Computed values

crystal  space group  theory  result  observed
indium iridium oxide In₂Ir₂O₇  Fd-3m, no. 227  DFT-r2SCAN  B/G ratio 2.45; P-wave velocity V_P 5.90 km/s; transverse sound velocity 3.03 km/s; average speed of sound 3.40 km/s; Debye temperature θ_D 450 K; minimal lattice thermal conductivity (k_min) 1.3 W m-1 K-1  -
C₇H₁₅NaO₇Te  P2₁, no. 4  r2SCAN+rVV10  energy above the convex hull 161 meV per atom; crystal binding energy relative to isolated atoms 4.27 eV atom⁻¹; ρ 2.12 g/cm3; formation energy per atom including spin-orbit coupling -0.635 eV atom⁻¹  -
Sr-Au-Zn-Sn compound Sr₂Au₃ZnSn₄  P-4m2, no. 115  DFT-r2SCAN  Im ε_inter at ħω = 0.5 eV 70; Im ε_inter at ħω = 0.75 eV 29; Im ε_inter at ħω = 1 eV 16; Im ε_inter at ħω = 1.25 eV 15; Im ε_inter at ħω = 1.5 eV 14; Im ε_inter at ħω = 2 eV 16  -
CaNi8In3  R3m  DFT-r2SCAN  V_zz at the Ca nucleus -0.46 ×10²¹ V/m²; EFG asymmetry (Ca) 0.00; size of the Ca NMR quadrupolar coupling C_Q 0.450 MHz; maximum calcium nuclear quadrupole resonance (NQR) frequency 0.096 MHz  -
calcium silver tin sulfide CaAg₂SnS₄  I-42m, no. 121  DFT-r2SCAN  bandgap (r2SCAN, SOC not included) 1.42 eV  -
Sn₂Cs₂Sb₂Te  C2/m, no. 12  r2SCAN+rVV10  DOS-weighted average of E − E_F over occupied Sb 5s states -9.06 eV; Sb 5p electron count per atom (filled states) 3.7; DOS-weighted average of E − E_F over occupied Sb 5p states -2.34 eV; Te 5s electron count per atom (filled states) 1.8; DOS-weighted average of E − E_F over occupied Te 5s states -10.93 eV; Te 5p electron count per atom (filled states) 4.7  -
Sc3ZrCu4  P4/mmm  DFT-r2SCAN  mean combined spin moment of each Zr atom and the polarization it induces 0.73 Bohr magnetons  -
La₅PS₄  I4/mmm, no. 139  r2SCAN+rVV10  N(E_F) 0.46 per eV per atom  -
scandium indium chromium fluoride ScInCrF₆  C2, no. 5  DFT-HSE06  calculated electronic band gap 4.11 eV  -
Ti-Fe compound TiFe  Pm-3m, no. 221  DFT-r2SCAN  calculated electronic band gap 0.00 eV  band gap 0 eV (CsCl type, a metal, no gap)
FrAsH  C2/m, no. 12  r2SCAN+rVV10 shifted to the HSE06 gap  static refractive index n(0) 2.23; high-frequency dielectric constant 4.98; index of refraction n for 589 nm light 2.41; birefringence in the long-wavelength limit 0.270; birefringence (λ = 589 nm) 0.401; direct-transition absorption onset at α = 1 × 10⁴ cm⁻¹ 1.56 eV  -
pyrochlore Hg₂Cu₂SF₆  -  DFT-r2SCAN  magnetic moment at the Cu site 0.78 Bohr magnetons; magnetic moment at the F site 0.08 Bohr magnetons  -
PtSeS  P2₁/m, no. 11  DFT-HSE06  calculated electronic band gap 0.68 eV  -
CsSr₄B₃O₉  Ama2, no. 40  DFT-r2SCAN  VB1–VB2 splitting 0.00 eV  -
barium zinc silicide Ba₂ZnSi₂  C2/m, no. 12  DFT-r2SCAN  Ba 5p electron count per atom (filled states) 6.0; DOS-weighted average of E − E_F over occupied Ba 5p states -13.89 eV; Zn 3d electron count per atom (filled states) 10; DOS-weighted average of E − E_F over occupied Zn 3d states -7.59 eV; Si 3p electron count per atom (filled states) 3.8; DOS-weighted average of E − E_F over occupied Si 3p states -2.16 eV  -
BaMgSi2  Pnma  DFT-r2SCAN  heat of formation -0.42 eV atom⁻¹  -